Calculated properties

When HfPt2S2Se4 (P3m1) is calculated with r2SCAN+D3(BJ), the theoretical band gap E_g is 0.49 eV.
We ran HISS+SOC on Zn2In2GaGe (P1) (+1.6% biaxial strain in the (001) plane) and found that its theoretical band gap E_g is 0.00 eV.